Computed values

* Ta3Mo5 (Imm2): PET-OMAD-S (machine-learned potential) (remark: without LO-TO splitting) highest Γ-point phonon frequency 252 cm^-1
* CI2Se4 (Pna21), at 4 GPa: r²SCAN+D3(BJ) directionally averaged hole effective mass (harmonic mean) 1.462 m₀
* MgEu<sub>2</sub>H<sub>6</sub> (P-3m1): LDA+U magnetic moment 1.6 μB/atom
* V<sub>4</sub>Ta<sub>3</sub> (I4/mmm): HSE06 ΔE<sub>f</sub> 0.0 eV per atom
* Al6SbAs5 (R3): PBEsol wavenumber of the lowest-lying optical phonon at the Brillouin zone centre (negative if imaginary) 61.34 cm^-1, mean electronic dielectric constant ε<sub>∞</sub> 10.06, orientationally averaged refractive index in the long-wavelength limit 3.172
* ScHgCsF<sub>6</sub> (P312): HSE06 ΔE<sub>f</sub> -3.0 eV per atom
* AgCuIn2Te4 (I-42m): TASK calculated band-gap energy 0.6 eV
* O (P4<sub>2</sub>/mnm), at 6 gigapascals: LDA calculated band-gap energy 0.0 eV
* Fe<sub>4</sub>ZrSrGe<sub>4</sub> (C2/m), FM ordering: PBEsol a-axis length 11.18 Å, b lattice parameter 4.052 Å, c 7.642 Å, crystallographic density D<sub>x</sub> 7.164 g cm⁻³, avg. NN distance r<sub>NN</sub> 2.452 Å, β (conventional cell) 111.9 degrees
* Ir3Fe3Pd (Cmcm), on the lattice of Ir3Fe3Ni: PBEsol magnetic moment 0.0 μB/atom
* Sc<sub>6</sub>AsN<sub>5</sub> (P31m), (0001) in-plane biaxial strain of +1%: LDA (remark: doubtful: it relaxed to a cell whose proportions differ from the given one's by over 8%) E<sub>strained</sub> − E<sub>unstrained</sub> 0.454 meV atom⁻¹, avg. in-plane stress (+ = tension) 0.565 GPa
* Pb<sub>2</sub>SnSTe<sub>2</sub> (C2/m), atomic ordering with C2/m symmetry: r2SCAN energy relative to the ordered Imm2 structure 0.676 meV atom⁻¹